Calculated properties

DFT-PBEsol run on hexagonal Rb6ICl5 (P-62m) finished: transverse speed of sound in a polycrystal = 1.507 km/s, elastic Debye temperature = 150.1 K
DFT-HSE06 run on tetragonal Ba4CaTe5 (I4/mmm), lattice fixed to that of Sr4CaTe5 finished: mean distance to the nearest neighbour = 3.246 Å, mean distance from the Ba site to its 6 nearest neighbours = 3.335 Å